When Ga substituting for Cu in Rb2CuCl2Br2 in P21/c (1 in 4) is calculated with DFT-PBEsol, the substitution energy is -2.42 eV.